Calculated properties

| compound | case | theory | remark | result |
|---|---|---|---|---|
| amorphous Al₂O₃ surface bearing 7.2 OH groups per nm² | reaction Ru(tmm)(CO)3 → Ru(tmm)(CO)2* + CO (Ru(tmm)(CO)3 = tricarbonyl(trimethylenemethane)ruthenium) at a full inhibitor layer of acetylacetone (enol) (bound by Hacac + OH* → C5H7O2* + H2O; 3.6 per nm²), 1.11 nm² cell, gas at 10 Pa | transition-state theory on ωB97M-V//r2SCAN+rVV10 | not checked against measurements; a higher saddle may lie on the way; a surface atom is drawn up, over an unknown barrier; an unconfirmed saddle; one patch of a glass that a learned potential made; the slab has a lower form; with estimated vibrations | log10 of the net rate per site in s⁻¹, ignoring competing reactions (150 °C) -23.3; log10 of the net rate per site in s⁻¹, ignoring competing reactions (250 °C) -18.9; log10 of the net rate per site in s⁻¹, ignoring competing reactions (350 °C) -15.9 |
| unterminated a-InGaZnO₄ slab | etch step PF3(g) → F (on 1 In and 1 Zn) + PF2 (on 1 O) (PF3 breaking its P-F bond), 1.16 nm² cell | transition-state theory on HSE06-D3(BJ)//r2SCAN+rVV10 | not checked against measurements; one patch of a glass that a learned potential made | log10 of the rate of crossing the barrier in s⁻¹ (from the gas at 1 Torr, per free site, 25 °C) 2.6; log10 of the rate of crossing the barrier in s⁻¹ (from the gas at 1 Torr, per free site, 250 °C) 1.7; log10 of the rate of crossing the barrier in s⁻¹ (from the gas at 1 Torr, per free site, 600 °C) 1.4; log10 of the rate constant of crossing the barrier in s⁻¹ (from the adsorbed state, 25 °C) 3.7; log10 of the rate constant of crossing the barrier in s⁻¹ (from the adsorbed state, 250 °C) 6.9; log10 of the rate constant of crossing the barrier in s⁻¹ (from the adsorbed state, 600 °C) 8.6 |
| β-Si₃N₄ (0001) with surface densities of 6.0 nm⁻² for NH₂ and 6.0 nm⁻² for NH | N atom (in F4H2MoN; bonded to 2 H and Mo) of the adsorbed product of the step N-MoF5* + NH3 → N-MoF4(NH2)* + HF (earlier: MoF6 binds at N-H and loses F as HF), coverage 0.67 per nm² | r2SCAN on r2SCAN+rVV10 geometries | the product may have lower forms; less sure, as electrons probably drifted into a level that the hole pulls down | Bader charge of N (with the core hole, counting its charge) -1.24 e; adsorbate's gain of Bader electrons with the core hole (which overstates the charge transfer) 0.29 |
| gaseous TiS | name: titanium monosulfide | r2SCAN-D4//ωB97X-D3(BJ) | not checked against measurements | vertical ionization energy 7.18 eV; adiabatic ionization energy 7.19 eV; vertical electron affinity 1.13 eV; adiabatic electron affinity 1.19 eV; anion vertical detachment energy 1.21 eV |
| borophosphosilicate glass with three B and two P to 14 Si (modelled as Si28B6P4O75) | reaction B-O + H2 → B-H + H-O of one molecule with one B-O bond, at one 1.37 Å bond picked as typical, with the attacked B bonded to 3 O, and the leaving O to 1 B and 1 Si at an angle of 138° to the bond | r2SCAN+rVV10 | the glass is a bond-switching model | calculated gap of the cell at Γ (before the molecule comes) 5.71 eV; calculated gap of the cell at Γ (with the molecule beside it, before it reacts) 5.81 eV; calculated gap of the cell at Γ (at the transition state) 5.74 eV; calculated gap of the cell at Γ (in the product) 5.80 eV |
| adsorbate-free Mo(110) | surface Mo atom (bonded to 10 Mo, and to 2 C of the adsorbate; 0.1 Å above the adsorbate-free surface's top heavy atom; one of 2 alike) beside intact adsorbed hexafluoroacetylacetone (enol), coverage 0.89 per nm² | r2SCAN on r2SCAN+rVV10 geometries | - | Bader charge of Mo (ground state) 0.26 e; Bader charge of Mo (with the core hole, counting its charge) -0.21 e; range of the initial-state Mo 3d5/2 shifts over the like atoms (highest less lowest) 0.06 eV |
| non-bridging O bonded to one Al near the a-Al₂O₃/1L WSe₂ interface | 1.0 Å into the amorphous Al2O3 from interface 2 | HSE06+D3(BJ) | one site in one model; one charge is only metastable; a nearby site is lower; a lower state of another sort isn't counted; the defect moves or rebonds away from this site; not converged with the cell's size; this method missed its lab check; includes rebonding | mass-weighted displacement ΔQ between the charge states (+1/-1) 27.4 amu^½ Å |
| gas-phase dissociative ionization e⁻ + Zr(NMe2) → Zr⁺ + NMe2 + 2 e⁻ | - | r2SCAN-D4//ωB97X-D3(BJ) | not checked against measurements; a ground state's spin is unsure; an atom's spin-orbit lowering may be too small | thermochemical threshold energy at 0 K 9.77 eV |
| polar orthorhombic (Pca21) ZrO2 with La on 6.25% of the cation sites and compensating vacancies on 1.56% of the O sites | stress-free, one quasi-random Zr30La2O63 cell, uniform polarization reversal through the tetragonal structure | r2SCAN | the same calculation in r2SCAN+rVV10 missed its lab check; real films switch at far lower fields | intrinsic coercive field from the path's steepest slope (forward) 7.1 MV/cm; intrinsic coercive field from the path's steepest slope (backward) 3.6 MV/cm |
| clean ruthenium (0001) surface | trichloro(cyclopentadienyl)hafnium adsorbed on a full inhibitor layer of acetylacetone (enol) (bound by Hacac → C5H7O2* + ½ H2; 2.5 per nm²), less one molecule per cell,, 1.57 nm² cell | transition-state theory on rev-vdW-DF2//r2SCAN+rVV10 | not checked against measurements; with estimated vibrations | Arrhenius activation energy of molecular desorption (250 °C) 1.03 eV; log10 of the rate constant of molecular desorption in s⁻¹ (150 °C) 6.8; log10 of the rate constant of molecular desorption in s⁻¹ (250 °C) 9.2; log10 of the rate constant of molecular desorption in s⁻¹ (350 °C) 10.8 |
| gaseous SbI2 | name: antimony diiodide | r2SCAN-D4//ωB97X-D3(BJ) | not checked against measurements; a ground state's spin is unsure; probably a little low, as the bonds to iodine come out too short | anion vertical detachment energy 3.28 eV |
| C2 on the mixed aluminum/iridium-terminated IrAl (110) surface | - | rev-vdW-DF2 | this method missed its lab check | formation energy (against CH4(g) and H2(g)) 3.51 eV |